{"compound": "GaO₆Sn₂Ta", "space_group": "P4/mmm", "method": "SevenNet-l3i5 (machine-learned potential)", "volume [Å³/atom]": 13}
{"compound": "Ag2SeP", "space_group": "R-3m", "system": "at 7.5 GPa", "method": "DFT-PBEsol", "density of states within about 0.2 eV of the Fermi level [states/eV per atom]": 0.463, "mean Fermi velocity [10⁵ m/s]": 7.705}
{"compound": "SSeTe₂W₂", "space_group": "P3m1", "system": "+3% biaxial strain in the (0001) plane", "method": "rev-vdW-DF2", "volume [Å³/atom]": 23}
{"compound": "AgAlCu₂", "space_group": "P3m1", "system": "at 7.5 GPa", "method": "TPSS", "density of states within about 0.4 eV of the Fermi level [states/eV per atom]": 0.251}
{"compound": "As₄In₅P", "space_group": "I4̄m2", "system": "+1.5% uniaxial strain along [110]", "method": "PET-OMat-S (machine-learned potential)", "energy relative to the unstrained cell [meV/atom]": 1.097, "uniaxial stress, positive in tension [GPa]": 0.781}
{"compound": "GePt₈Si₇", "space_group": "Pm", "system": "-1.5% biaxial strain in the (100) plane", "method": "DFT-PBEsol", "volume [Å³/atom]": 15}
{"compound": "Cl₂CuLi", "space_group": "R3̄m", "method": "r²SCAN+D3(BJ)", "calculated band gap [eV]": 2.6}
{"compound": "Al₂FeLa₃O₉", "space_group": "Cmmm", "system": "+3% biaxial strain in the (001) plane", "method": "DFT-r2SCAN", "largest spin moment on one atom [μB]": 4.115}